Calculated properties

1. Co-for-Al substitution at the coincidence-site-lattice interface of RuAl(110) with O-terminated α-quartz SiO2(0001), solute coverage 1 atom per 1.26 nm², 10:6 coincidence cell, 0° rotation, SiO2 strained 1.1% and -1%: r²SCAN (remark: not checked against measurements; an idealized interface, with no sites tried inside the SiO2; the partner has distorted; the host has moments that may be an artifact; the interface was relaxed in a higher electronic state) lowest segregation energy, referenced to a substitutional site in bulk RuAl (negative values favour segregation) -0.22 eV
2. Cu substituting for Al at the coincidence interface of RuAl(110) with Si-terminated 3C-SiC(111), solute coverage 1 atom per 1.64 nm², 13:20 coincidence cell, 16.1° rotation, SiC strained 0.8% and -1.3%: GGA-PBEsol (remark: not checked against measurements; an idealized interface, with no sites tried inside the SiC) lowest segregation energy, referenced to a substitutional site in bulk RuAl (negative values favour segregation) -0.85 eV
3. W replacing Ru at the Σ7 (321) symmetric tilt boundary about [-111] in CsCl-type RuAl, Ru substitutional site, 2.1 Å off the boundary plane, 1 solute/1.00 nm²: r²SCAN (remark: not checked against measurements) ΔE_seg from a substitutional site in bulk RuAl (negative = attractive) -0.43 eV